Simulation summary

crystal & space group & case & theory & remark & result \\
\hline
Cu$_3$MoSe$_4$ & P$\bar{4}$3m & - & r²SCAN+rVV10 & - & average volume per atom 22 Å³/atom \\
CaNi$_4$In$_6$ & I$\bar{4}$2m & (211) surface, no spin & r²SCAN & - & surface energy σ 1.1 J m-2 \\
La$_3$Ga$_3$Al$_2$SnO$_{14}$ & P321 & - & the RPA on formation and cohesion (on r²SCAN's orbitals) & from white Sn & formation energy in the random phase approximation -2.94 eV/atom \\
AlAsO$_3$ & R$\bar{3}$ & - & HSE & - & theoretical smallest direct band-gap energy E$_g$,dir 5.86 eV \\
Ba$_4$FeTaO$_8$ & Cmmm & - & r²SCAN+U & - & net magnetic moment μ 0.0 μB per atom \\
Sr2AlSbO6 & Fm-3m & - & HSE & - & theoretical smallest direct band-gap energy E$_g$,dir 4.13 eV \\
breyite (CaSiO3) & P-1 & - & G0W0 with the Bethe-Salpeter equation (from r²SCAN) & - & theoretical optical energy gap from BSE on top of G0W0 7.29 eV; lowest direct excitonic transition energy from G₀W₀ and the Bethe–Salpeter equation 7.29 eV; theoretical E$_b$ of the optical-gap exciton 0.69 eV \\
Ta$_2$Co & I4/mcm & - & r²SCAN & - & shear modulus 83 GPa; E 222 GPa \\